{"compound": "magnesium tin bromide (MgSn2Br6)", "space_group": "P-31m", "method": "DFT-LDA", "electron effective mass m* [m_e]": 0.34}
{"compound": "scandium gallium oxide (ScGaO3)", "space_group": "C2/m", "method": "GGA-PBEsol", "electron effective mass m* [m_e]": 0.43}
{"compound": "HfGeSi4N8", "space_group": "I-4", "method": "GGA-PBE", "electron effective mass m* [m_e]": 0.49}
{"compound": "indium gallium sulfide (InGaS3)", "space_group": "Cm", "method": "GGA-PBE", "electron effective mass m* [m_e]": 0.16}
{"compound": "Sn2Hf2S5O3", "space_group": "Cm", "method": "GGA-PBE", "electron effective mass m* [m_e]": 0.28}
{"compound": "ordered Sn0.5Si0.5O2", "space_group": "Pc", "method": "LAK", "electron effective mass m* [m_e]": 0.53}
{"compound": "PbS", "system": "sheet", "method": "WC", "electron effective mass m* [m_e]": 0.16}
{"compound": "AlGaIn2O6", "space_group": "R3", "method": "LAK", "electron effective mass m* [m_e]": 0.27}
{"compound": "Ca3NP", "space_group": "Pm-3m", "method": "GGA-PBEsol", "electron effective mass m* [m_e]": 0.28}
{"compound": "titanium nickel platinum silicide (Ti4Ni3PtSi4)", "space_group": "P-43m", "method": "GGA-PBEsol", "electron effective mass m* [m_e]": 0.88}
{"compound": "ordered NiCl1.5Br0.5", "space_group": "C2/m", "system": "2D slab, 1 layer thick", "method": "DFT-LDA", "electron effective mass m* [m_e]": 1.81}
{"compound": "YLuNi2Sb2", "space_group": "P-4m2", "method": "DFT-LDA", "remark": "doubtful: the gap is so narrow that the bands may be inverted", "electron effective mass m* [m_e]": 0.71}
{"compound": "scandium indium aluminum nitride (ScInAl2N4)", "space_group": "Pm", "method": "r²SCAN", "electron effective mass m* [m_e]": 0.27}
{"compound": "lithium aluminum gallium oxide (Li4Al3GaO8)", "space_group": "C2", "method": "DFT-LDA", "electron effective mass m* [m_e]": 0.47}
{"compound": "Bi2Sb2SeTe5", "space_group": "C2/m", "method": "r²SCAN+D3(BJ)", "electron effective mass m* [m_e]": 0.11}
{"compound": "NbTa3N4O4", "space_group": "P1", "method": "LAK", "remark": "doubtful", "electron effective mass m* [m_e]": 1.89}
{"compound": "WMoS2Te2", "space_group": "Cm", "method": "GGA-PBEsol", "remark": "doubtful", "electron effective mass m* [m_e]": 0.46}
{"compound": "hafnium tin sulfide (HfSnS4)", "space_group": "Imma", "method": "GGA-PBEsol", "electron effective mass m* [m_e]": 0.26}
{"compound": "silver tetrachloroaluminate (AgAlCl4)", "space_group": "C2/m", "method": "PBE+D3", "electron effective mass m* [m_e]": 0.39}
{"compound": "Bi4PO4Cl", "space_group": "C2/m", "method": "GGA-PBE", "electron effective mass m* [m_e]": 0.20}
{"compound": "Cd4MgSe3Te2", "space_group": "R3m", "method": "WC", "electron effective mass m* [m_e]": 0.07}
{"compound": "Cd2HfSnO6", "space_group": "Cm", "method": "GGA-PBEsol", "electron effective mass m* [m_e]": 0.27}
{"compound": "AgBaF3", "space_group": "Pm-3m", "method": "GGA-PBE", "remark": "doubtful: the gap is so narrow that the bands may be inverted", "electron effective mass m* [m_e]": 0.43}
{"compound": "B3P2As", "space_group": "I-4m2", "method": "GFN1-xTB (tight binding)", "electron effective mass m* [m_e]": 0.43}